| formula | space group | functional | bulk modulus B [GPa] |
|---|---|---|---|
| Y2VB6 | P6/mmm | DFT (r2SCAN) | 178 |
| cubic CuFeCr₄Se₈ | F4̄3m, no. 216 | DFT (r2SCAN) | 78 |
| NaCl-type tin antimonide | - | r2SCAN+rVV10 | 61 |
| babingtonite (Ca₂Fe₂Si₅O₁₄(OH)) | - | r2SCAN+U | 101 |
| tetragonal MgPdPt₂ | P4/mmm, no. 123 | DFT (r2SCAN) | 183 |
| monoclinic HfTi₅C₅ | C2/m, no. 12 | DFT (r2SCAN) | 220 |
| LaCoCuAl5 | Imm2 | DFT (r2SCAN) | 98 |
| rhombohedral InTi₄Se₈ | R3̄m, no. 166 | r2SCAN+rVV10 | 33 |